Calculated properties

Q: What does DFT-PBEsol give for Li2MgNi3H9 (space group P-3m1) (-1.5% biaxial strain in the (0001) plane)?
A: The average DOS within approximately ±0.4 eV of the Fermi level is 0.132 states/eV per atom, the strain energy is 1.937 meV/atom and the average in-plane normal stress (+ tensile, − compressive) is -2.839 GPa.

Q: What does DFT-HSE06 give for BaMoWO6 (barium molybdenum tungsten oxide) (space group P-31m) (remark: doubtful: a missing or small moment may come from starting with too little spin, or none)?
A: The magnetic moment per atom is 0.1 μB per atom.